Calculated properties

Q: What does r2SCAN+D3(BJ) give for a sheet of VSe5?
A: The E_vac − E_F is 4.49 eV.